DFT results

We ran r²SCAN on AlMg₃Ba₄ (P4/mmm) and found that its Ba–Al nearest-neighbor distance is 3.61 Å and its Ba–Mg nearest-neighbor distance is 3.77 Å.
We ran r²SCAN on Al₃CuY₈ (P6₃mc) and found that its density of states at the Fermi energy is 0.96 per eV per atom.
We ran r²SCAN on Pd5Se (C2/m) and found that its Pd 4d electron count per atom (filled states) is 9.3, its centroid of the occupied Pd 4d PDOS (E_F = 0) is -2.53 eV, its Se 4p electron count per atom (filled states) is 4.0 and its centroid of the occupied Se 4p PDOS (E_F = 0) is -5.75 eV.
When GaRh₂ (P6₃/mmc) is calculated with r²SCAN, the Rh 4d electron count per atom (filled states) is 8.3, the centroid of the occupied Rh 4d PDOS (E_F = 0) is -2.50 eV, the Ga 4s electron count per atom (filled states) is 1.1, the centroid of the occupied Ga 4s PDOS (E_F = 0) is -7.37 eV, the Ga 4p electron count per atom (filled states) is 2.0 and the centroid of the occupied Ga 4p PDOS (E_F = 0) is -3.97 eV.
We ran r²SCAN on InCuNiSr (R3m) and found that its Ni 3d electron count per atom (filled states) is 9.0, its centroid of the occupied Ni 3d PDOS (E_F = 0) is -1.42 eV, its Cu 3d electron count per atom (filled states) is 9.8, its centroid of the occupied Cu 3d PDOS (E_F = 0) is -3.13 eV, its In 5s electron count per atom (filled states) is 1.4 and its centroid of the occupied In 5s PDOS (E_F = 0) is -6.13 eV.
We ran r2SCAN+rVV10 on Ba₅AsI₅ (C2/m) and found that its mean atomic volume is 44.0 Å3/atom.
When CsRbRhF6 (P3m1) is calculated with r²SCAN, the mean Rh spin moment together with the spin it induces in its surroundings is 1 μ_B.
When Al₂Ba₅Ge₇ (C2/m) is calculated with r²SCAN (remark: metallic, and in good metals electrons carry most of the heat), the Pugh's ratio B/G is 1.47, the v_l is 3.92 km/s, the speed of sound (transverse waves) is 2.34 km/s, the Debye velocity is 2.59 km/s, the T_D is 251 K and the minimum lattice thermal conductivity is 0.51 W/m·K.
We ran r²SCAN on Rh₂NiYSi₂ (Imma) and found that its average Bader charge of Y is 1.78 e, its average Bader charge of Ni is -0.47 e, its average Bader charge of Rh is -1.06 e and its average Bader charge of Si is 0.40 e.
When CuY₂Ca (P4/mmm) is calculated with r²SCAN, the mean Bader atomic volume of calcium is 20.1 Å^3, the mean Bader atomic volume of yttrium is 32.2 Å^3 and the mean Bader atomic volume of copper is 32.2 Å^3.
When spinel zinc aluminum selenide is calculated with HSE06, the calculated smallest direct band-gap energy E_g,dir is 2.58 eV, the calculated band gap with SOC is 2.39 eV and the calculated minimum vertical band gap in the presence of SOC is 2.39 eV. In experiments on ZnAl2Se4 (I-4), the band gap is 3.5 eV (single crystal, 298 K).
When WTi (Pbcm) is calculated with r²SCAN, the Ti 3d electron count per atom (filled states) is 2.9, the centroid of the occupied Ti 3d PDOS (E_F = 0) is -1.35 eV, the W 5d electron count per atom (filled states) is 5.1 and the centroid of the occupied W 5d PDOS (E_F = 0) is -2.20 eV.
We ran r2SCAN+rVV10 on NpAgLiBr₆ (P3̄1c) and found that its in-plane electron effective mass m*_ab is 22 mₑ and its electron effective mass along the c axis is 14 mₑ.
When orthorhombic perovskite RuGdO₃ is calculated with r²SCAN, the bandgap pressure coefficient α_P is -7.1 meV/GPa, the calculated volume deformation potential of the band gap a_V is 1.41 eV, the calculated V(∂E_g^dir/∂V) is 1.37 eV, the d ln M/d ln V is 0.09 and the B is 197 GPa.
We ran r2SCAN+rVV10 on Na3UTe4 (P2/c) and found that its magnitude of m_s(U) with SOC is 1.52 μ_B.
We ran r²SCAN on InNiCo₂N (P4/mmm) and found that its net magnetic moment μ is 0.44 Bohr magnetons per atom.